DFT results

* zinc-blende SiGe in F-43m, Ta on Si's site, an ordered alloy, net spin 1 μB at charge 0 and 2 μB at charge -1: r²SCAN + one-dimensional multiphonon theory with HSE06 coupling (remark: other routes probably dominate; such values missed their lab check badly, and real capture can be far faster) electron capture cross section by direct multiphonon emission at 300 K for the defect in charge state 0 2.3e-24 cm²
* diamond cubic Si in Fd-3m, Bi-vacancy pair (Bi_Si–v_Si), net spin moment: 1 μB for charge 0, 2 μB for charge -1: r²SCAN + one-dimensional multiphonon theory with HSE06 coupling (remark: the spin is unsure; may be a broken-symmetry spin state; other routes probably dominate; such values missed their lab check badly, and real capture can be far faster) electron capture cross section by direct multiphonon emission at 300 K for the defect in charge state 0 8.9e-16 cm²
* α-Al2O3 in R-3c, interstitial C, net spin 1 μB at charge +3 and 0 μB at charge +2: HISS + one-dimensional multiphonon theory with HSE06 coupling (remark: the same atoms are lower as another defect; the repulsion is overstated; such values missed their lab check badly, and real capture can be far faster) hole capture cross-section σp at 300 K via direct multiphonon emission, defect charge q = +2 before capture 4.1e-20 cm²
* diamond (C), Os on a lattice site, net spin moment: 1 μB for charge +1, 0 μB for charge 0: DD-r²SCAN + one-dimensional multiphonon theory with HSE06 coupling (remark: from an extrapolated curve; other routes probably dominate; such values missed their lab check badly, and real capture can be far faster) hole capture cross-section σp at 300 K via direct multiphonon emission, defect charge q = 0 before capture 2.5e-24 cm²